First-principles data

The Cl-F pair (both atoms off-center substitutionals on Ru sites) in hexagonal Ru (P6_3/mmc) (96-site cell, pair separation 2.42 Å (lattice sites 2.65 Å apart), no host neighbours in common, CN(Cl–Ru) = 4, CN(F–Ru) = 2) was studied in DFT-r2SCAN, where its shortest F-Ru distance equals 2.07 Å and its displacement of F off the lattice site equals 0.82 Å.